Q: What does BEEF-vdW give for VGeS4 in I41md (remark: doubtful: the cell and its end members may not have kept one structure)?
A: The energy of mixing from VS2 and GeS2 in the P42/mnm structure is -19.52 meV/atom.